Calculated properties

[r2SCAN+rVV10] initially bare Nb(110), after adsorbing 9.8 I per nm², reaction HI(g) → I(surface) + 1/2 H2(g), 0.92 nm² cell (remark: this method missed its lab check; a rebuilt layer, which a real surface needn't reach): integral reaction energy at this coverage, averaged from zero coverage = -2.15 eV